First-principles data

Task: estimate the r²SCAN result for CrS [P4/nmm].
Answer: density ρ 1.45 g cm⁻³ and cohesive energy Ec 3.92 eV/atom
Experimentally, CrS (phase not stated) has a density of 3.97 g/cm³ (powder) and a cohesive energy of 824 kJ/mol (heats of formation).

Task: estimate the r2SCAN+rVV10 result for tetragonal Eu4Sb2O [I4/mmm].
Answer: density ρ 7.36 g cm⁻³, decomposition energy ΔEd (compound minus competing phases) -49 meV atom⁻¹, cohesive energy Ec 4.42 eV/atom and total density of states (TDOS) at EF 0.08 per eV per atom

Q: What does r²SCAN give for orthorhombic Pt2MnLu2 [Cmmm]?
A: The density ρ is 12.48 g cm⁻³, the decomposition energy ΔEd (compound minus competing phases) is 167 meV atom⁻¹, the cohesive energy Ec is 5.59 eV/atom and the total density of states (TDOS) at EF is 0.54 per eV per atom.

Task: estimate the r²SCAN result for orthorhombic RhH3 [Immm] (non-spin-polarized).
Answer: density ρ 6.48 g cm⁻³ and total density of states (TDOS) at EF 0.169 per eV per atom

Q: What does r²SCAN give for cubic MnNiO2 [Fd-3m]?
A: The density ρ is 6.18 g cm⁻³, the decomposition energy ΔEd (compound minus competing phases) is 70 meV atom⁻¹ and the cohesive energy Ec is 4.93 eV/atom.

Task: estimate the r2SCAN+rVV10 result for orthorhombic AuBiBaO2 [Cmcm].
Answer: density ρ 8.68 g cm⁻³, decomposition energy ΔEd (compound minus competing phases) 142 meV atom⁻¹ and cohesive energy Ec 4.39 eV/atom

Q: What does r²SCAN give for cubic InIr2Sc [Fm-3m]?
A: The density ρ is 13.68 g cm⁻³, the decomposition energy ΔEd (compound minus competing phases) is -28 meV atom⁻¹, the cohesive energy Ec is 5.90 eV/atom and the total density of states (TDOS) at EF is 0.11 per eV per atom.

Task: estimate the r²SCAN result for tetragonal Pd2AcKO4 [P4/mmm].
Answer: density ρ 7.42 g cm⁻³, decomposition energy ΔEd (compound minus competing phases) 55 meV atom⁻¹ and cohesive energy Ec 4.72 eV/atom

Q: What does r2SCAN+rVV10 give for double perovskite BiYBa2O6?
A: The density ρ is 7.04 g cm⁻³, the decomposition energy ΔEd (compound minus competing phases) is 7 meV atom⁻¹ and the cohesive energy Ec is 5.59 eV/atom.

Task: estimate the r²SCAN result for rhombohedral CsMnCl3 (cesium manganese chloride) [R-3m].
Answer: density ρ 3.50 g cm⁻³, decomposition energy ΔEd (compound minus competing phases) -27 meV atom⁻¹ and cohesive energy Ec 3.52 eV/atom
Experiment gives it a density of 3.49 g/cm³ (CsMnCl3 I (rhombohedral, 9-layer), X-ray density).

Q: What does r2SCAN+rVV10 give for orthorhombic Pb(OH)2 (lead(II) hydroxide) [Fdd2]?
A: The density ρ is 6.39 g cm⁻³ and the cohesive energy Ec is 3.81 eV/atom.
As measured, Pb(OH)2 (phase not stated) has a density of 5.69 g/cm³.

Q: What does r²SCAN give for trigonal LaCaLiF6 [P3]?
A: The density ρ is 4.47 g cm⁻³, the decomposition energy ΔEd (compound minus competing phases) is 51 meV atom⁻¹ and the cohesive energy Ec is 5.50 eV/atom.

Q: What does r²SCAN give for rhombohedral BiCsO3 [R-3]?
A: The density ρ is 6.40 g cm⁻³, the decomposition energy ΔEd (compound minus competing phases) is -43 meV atom⁻¹ and the cohesive energy Ec is 3.54 eV/atom.

Task: estimate the r²SCAN result for cubic AuLaSi [P2_13].
Answer: density ρ 8.49 g cm⁻³, cohesive energy Ec 4.86 eV/atom and total density of states (TDOS) at EF 0.266 per eV per atom

Task: estimate the PBE result for orthorhombic PtSc2 [Fddd].
Answer: density ρ 7.59 g cm⁻³, decomposition energy ΔEd (compound minus competing phases) 97 meV atom⁻¹, cohesive energy Ec 5.47 eV/atom and total density of states (TDOS) at EF 1.13 per eV per atom

Q: What does r2SCAN+U+rVV10 give for tetragonal CoCu2I4 [P-42m]?
A: The density ρ is 5.47 g cm⁻³ and the decomposition energy ΔEd (compound minus competing phases) is 8 meV atom⁻¹.